Simulation summary

Task: estimate the DFT-HSE06 result for the (1 1 1) surface of C$_{8}$H$_{10}$BaN$_{2}$O$_{7}$ (C2/c) (top layer 2 H (out of CH$_{4}$O$_{2}$), then O, a half-occupied layer of H, CH$_{2}$O$_{2}$ (out of CH$_{4}$O$_{2}$) and H, from the bulk band edges).
Answer: ionisation energy 7.18 eV

Q: What does r2SCAN with HSE06 band edges give for $\mathrm{Sr_{Ag}}$ in Ag$_{2}$O$_{11}$Ta$_{4}$ (R$\bar{3}$c) (atomic chemical potentials pinned by the products of host decomposition) (remark: further charges may be stable)?
A: The defect formation energy of the +1 charge state for E$_{F}$ at the valence band edge is -1.51 eV and the defect formation energy of the 0 charge state for E$_{F}$ at the valence band edge is 2.62 eV.

Task: estimate the r2SCAN with HSE06 band edges result for C vacancy in 8H-SiC (P63mc) (site 2b at 1/3 2/3 0.22, in the growth that favours it most).
Answer: defect formation energy E^f for a mid-gap Fermi level 3.40 eV

Task: estimate the DFT-r2SCAN result for the (110) surface of Li2O (Fm-3m) (ending in half a plane of Li2O over Li2O).
Answer: vertical relaxation of surface lithium (negative towards the centre of the slab) -0.04 Å and vertical relaxation of surface oxygen (negative towards the centre of the slab) -0.12 Å